First-principles data

double perovskite Sr<sub>2</sub>InTaO<sub>6</sub>, Ta-site Ti (Ti<sub>Ta</sub>) by r2SCAN with HSE06 band edges (remark: further charges may be stable) → ε(0/1-) − E<sub>v</sub> 1.18 eV, E<sub>c</sub> − ε(0/1-) 4.66 eV, ε(1-/2-) − E<sub>v</sub> 5.48 eV, E<sub>c</sub> − ε(1-/2-) 0.36 eV
(10-1) K<sub>4</sub>Ti<sub>3</sub>S<sub>14</sub> surface in C2/c, terminated by S over K by r²SCAN → specific surface energy 0.19 J/m2
monoclinic Cu2HgSnTe3S in Cm, no. 8, copper–mercury anti-site defect pair, charge: 0 by r2SCAN+rVV10 → E<sub>f</sub> (close antisite pair) 0.14 eV
Cu2MgSiSe4 in Pmn21, (010) surface, ending in 2 Se over 2 Cu by r²SCAN → outward relaxation of surface Se atoms relative to the slab center 0.08 angstrom
Ba<sub>2</sub>ZnO<sub>3</sub> in C2/c, Ba-site Eu (Eu<sub>Ba</sub>), frac. coords [0.24, 0.1, 0.93], Wyckoff symbol 8f by r2SCAN with HSE06 band edges → ε(1+/0) − E<sub>v</sub> 2.42 eV, E<sub>c</sub> − ε(1+/0) 1.99 eV
Ba<sub>3</sub>(BO<sub>3</sub>)As in P6<sub>3</sub>/mmc, As on the O site (As<sub>O</sub>) by r2SCAN with HSE06 band edges → unpaired electron count at charge +2 1, unpaired electron count at charge +1 0.00, unpaired electron count at charge 0 1, unpaired electron count at charge -1 0.00
(110) Ni<sub>2</sub>AlO<sub>4</sub> surface in Fd-3m, terminated by half a plane of NiO<sub>2</sub> over NiAlO<sub>2</sub> by r²SCAN → isotropic part of the surface stress tensor (positive for tension) -0.5 N/m
Cd<sub>x</sub>Ag<sub>1−x</sub>S (x = 0.625) in P6<sub>3</sub>mc, substitutionally disordered alloy by r2SCAN+rVV10 → mixing enthalpy ΔH<sub>mix</sub> 41.1 meV per atom, Ω (regular solution model) 0.351 eV per shared site, spin magnetisation per atom 0.00 Bohr magnetons per atom, crystal density 4.94 g/cm³, relative excess volume V^E/V<sub>Vegard</sub> 0.4 %
Sc5Ge3S in P63/mcm, (10-10) surface, ending in Ge over Sc by r²SCAN → outward relaxation of surface Ge atoms relative to the slab center -0.06 angstrom
SnB2O3F2 in P31m, N on O's site by r2SCAN+rVV10 with HSE06 band edges (remark: further charges may be stable) → ε(0/1-) − E<sub>v</sub> 1.51 eV, E<sub>c</sub> − ε(0/1-) 4.30 eV
Ca2(Se2O5)(SeO3) in P-1, O vacancy, site 2i at 0.25 0.07 0.96, in the growth that favours it most by r2SCAN with HSE06 band edges (remark: further charges may be stable) → ΔH<sub>f</sub> (E<sub>F</sub> = E<sub>VBM</sub> + E<sub>g</sub>/2) 1.27 eV
TiP<sub>2</sub>O<sub>7</sub> (titanium diphosphate) in Pa-3, (100)-oriented surface, terminated by O over P, from the bulk band edges by r²SCAN → valence band maximum below the vacuum level 10.05 eV
(100) HfRuIrGa surface in F-43m, terminated by half a plane of RuIr over HfGa by r²SCAN → electron work function 3.72 eV
BeCdGe<sub>2</sub>P<sub>4</sub> in I-4, Be vacancy (V<sub>Be</sub>) by r2SCAN with HSE06 band edges (remark: further charges may be stable) → ZPL (h⁺ capture at q = -1) 0.95 eV, Franck–Condon shift for hole capture at charge -1 0.26 eV, emission peak energy for radiative hole capture in charge state -1 0.69 eV, emission FWHM at 300 K for hole capture in charge state -1 0.28 eV
SrZnO2 in Pnma, interstitial H by r2SCAN with HSE06 band edges → ε(1+/1-) − E<sub>v</sub> 3.34 eV, E<sub>c</sub> − ε(1+/1-) 0.50 eV
(101) Ti<sub>3</sub>Ni<sub>4</sub>Sb<sub>4</sub> surface in I-42m, terminated by half a plane of Sb over Ni, from the bulk band edges by r²SCAN → valence band maximum below the vacuum level 4.70 eV